First-principles data

According to PBE, Si3GeN4SeO [P1] (remark: doubtful) has a mean electron mass of 0.72 electron masses.